r²SCAN+rVV10 predicts that a surface Zn atom (bonded to 3 O, and to O of the adsorbate; level with the adsorbate-free surface's top heavy atom) beside intact adsorbed MoO2Cl2 on clean wurtzite ZnO(101̄0) (θ = 0.75 nm⁻²) (remark: partly dissociated, with a bond stretched by over 18%; at best metastable, as a reacted form is lower) has a distance from Zn to its nearest bonded O neighbour of 1.86 Å, a maximum Zn–O bond length of 2.00 Å and a Zn–O bond length to the adsorbate of 1.98 Å.